Formula, Case, Theory, Closest O-Rh separation at the solute atom [Å], Bader charge of the oxygen solute [e], O solute Voronoi volume [Å3]
O segregated at the Σ7 (321)[-111] symmetric tilt grain boundary in fcc Rh, "ground-state solute position, one solute per 0.81 nm² of boundary", r2SCAN meta-GGA, 2.03, -0.90, 10.4